r2SCAN+rVV10 run on ZrN (zirconium nitride) (P6_3/mmc) (remark: doubtful) finished: mean Fermi velocity = 4.902 10⁵ m/s
r2SCAN run on L11 PtCu finished: mean Fermi velocity = 7.963 10⁵ m/s
r2SCAN run on TaAgCo2 (P4/mmm), on the lattice of TaRuCo2 finished: mean Fermi velocity = 3.092 10⁵ m/s, largest spin moment on one atom = 0.000 μB
MS2 run on B2 PdCu (Pm-3m) finished: mean Fermi velocity = 3.697 10⁵ m/s